gaseous LaBr2(NH2)⁻, doublet, anion of: amidodibromolanthanum by ωB97X-D3(BJ) => La–Br distance (center to ligand) 2.834 angstrom, r(La-N) 2.307 angstrom, angle between two La–Br bonds 121 deg, θ_min(Br–La–N) 109 deg, maximum Br-La-N angle 110 deg